First-principles data

We ran DFT-HSE06 on a neutral vacancy on the O sublattice in Y2CrSbO7 (space group Imma, no. 74) and found that its formation energy of a vacancy of the most electronegative species is 3.76 eV and its total magnetic moment change ΔM upon vacancy formation is 0.00 Bohr magnetons.